As measured, HfN (Fm-3m) has a work function of 3.7 eV. With DFT (r2SCAN), we obtain for the (001) surface of rock-salt HfN (space group Fm-3m) (6.8 Å film) a work function Φ of 2.1 eV.
With DFT (PBEsol), we obtain for the (010) face of monoclinic ordered Mg0.25Cd0.25Zn0.5S (space group Cm) (5.9 Å slab) a surface energy σ of 0.5 J/m2.
With WC, we obtain for a neutral Hf vacancy in HfZrO4 (space group Pban) (24-atom cell, from the pure elements) (remark: doubtful: it includes the strain energy of another functional's geometry) a formation energy E_f of 16.7 eV.
With DFT (PBEsol), we obtain for tetragonal AgAuF4 (space group I4/mcm) (remark: doubtful) a static εr of 7.
With DFT (PBEsol), we obtain for the (010) face of monoclinic Bi3SbSe2Te4 (space group Cm) (6.4 Å slab) an electron affinity (EA) of 4.7 eV.
Calculations on the (010) face of orthorhombic CaMgSi (space group Pnma) (4.4 Å slab) with DFT (PBEsol) yield a work function Φ of 2.8 eV.
Calculations on a sheet of GaS (space group R-3m) (1 layer) with PBE+D3(BJ) yield an electron affinity (EA) of 3.7 eV.
With DFT (PBEsol), we obtain for a neutral Si vacancy (site 1 of 5) in SnSi5 (space group P-3m1) (36-atom cell) an average outward relaxation of the first-neighbor shell around the defect of -0.302 Å and a maximum host-atom displacement Δr_max of 0.646 Å.
With DFT (r2SCAN), we obtain for the (11-20) face of trigonal ordered CdSe0.5Te0.5 (space group P3m1) (6.7 Å slab) an ionization energy of 5.9 eV.
Calculations on cubic ordered AgBr0.25Cl0.75 (space group P-43m) with PET-MAD-S 1.6 (machine-learned potential) yield an E_f of -0.6 eV/atom.
With DFT (PBE), we obtain for the (11-20) face of trigonal ordered ZnSe0.5S0.5 (space group P3m1) (5.8 Å slab) an electron affinity (EA) of 3.0 eV.
With PBE+D2, we obtain for Se incorporated on the S sublattice in tetragonal ZrOS (1/8 substitution) a calculated largest energy gap near the Fermi level of 0.780 eV and a calculated E_gap (HOMO-LUMO) of 0.780 eV.
Calculations on the (001) face of monoclinic Si (space group C2/m) (hydrogen-terminated film, 7.9 Å thick) with HSE06@PBE yield an electron affinity (EA) of 3.6 eV.
With PBE+D3(BJ), we obtain for the (11-20) face of CuPt-ordered In0.5Ga0.5As (8.3 Å slab) an ionization energy of 4.9 eV.
With DFT (PBE), we obtain for trigonal MgCd5S3Se3 (space group P3m1) a unit cell dimension a of 4.270 Å and a cell parameter along the c axis of 20.84 Å.
Calculations on monoclinic LiGeTaO5 (space group C2/c) with DFT (r2SCAN) (remark: doubtful: it includes the strain energy of another functional's geometry) yield an E_f of -2.5 eV/atom.